First-principles data

B3LYP-D4/C-PCM run on the first transition state in the aqueous cleavage of the B-O bond of [B(OH)F2-OSiH3]⁻ (a cluster model of borosilicate glass) by H3PO4, 3 further explicit waters, etchant at 1 mol/L, dissociative path; at this point: B-O breaks and H transfer finished: boron–oxygen separation along the bond to the leaving group = 2.141 angstrom, modulus of the imaginary frequency ωi = 102 cm^-1
ωB97X-D3(BJ) run on gaseous BOI, name: iodooxoboron finished: internuclear separation R(B–O) = 1.203 angstrom, internuclear separation R(B–I) = 2.045 angstrom, I–B–O angle = 180 °
B3LYP-D4/C-PCM run on second transition state for B–O bond cleavage by aqueous F⁻ in the B₂O₃ cluster model B(OH)₂-OB(OH)₂, 3 further explicit waters, etchant at 1 mol/L, associative path; at this point: B-O breaks finished: boron–oxygen separation along the bond to the leaving group = 2.434 angstrom, modulus of the imaginary frequency ωi = 85 cm^-1
ωB97X-D3(BJ) run on transition state of the gas-phase ligand exchange Ir(acac)(CO)2 + BCl3 → IrCl(CO)2 + BCl2OC(CH3)(CHC(CH3)(O)), singlet path, step 2 of 2; acac: acetylacetonate finished: distance between the B and O atoms that become bonded in the reaction = 1.38 angstrom, B-O Mayer bond order (bond formed by the reaction) = 1.24
PBE0-D3(BJ) run on gaseous B(OtBu)3 finished: B-O bond length (central atom to ligand) = 1.365 angstrom, IAO partial charge of the central B atom = 0.64 e, net Bader charge on the B center = 2.38 e
B3LYP-D4/C-PCM run on the third transition state in the aqueous cleavage of the B-O bond of B(OH)2-OSi(OH)3 (a cluster model of borosilicate glass) by water (helped by acetic acid), 3 further explicit waters, etchant at 1 mol/L, associative path; at this point: B-O breaks finished: boron–oxygen separation along the bond to the leaving group = 1.777 angstrom, modulus of the imaginary frequency ωi = 62 cm^-1
B3LYP-D4/C-PCM run on first transition state for B–O bond cleavage in B(OH)₂-OB(OH)₂ (B₂O₃ cluster model) by HF in water, 3 further explicit waters, etchant at 1 mol/L, associative path; at this point: B-F forms and H transfer finished: boron–oxygen separation along the bond to the leaving group = 1.397 angstrom, modulus of the imaginary frequency ωi = 321 cm^-1, d(B–F) of the forming bond = 2.003 angstrom, bond angle between the attacking and departing groups = 97 °
ωB97X-D3(BJ) run on product complex of the gas-phase ligand exchange Rh(C2H4)2(acac) + BH3 → RhH(C2H4)2 + BH2OC(CH3)(CHC(CH3)(O)), singlet; acac: acetylacetonate finished: distance between the B and O atoms that become bonded in the reaction = 1.53 angstrom, B-O Mayer bond order (bond formed by the reaction) = 1.59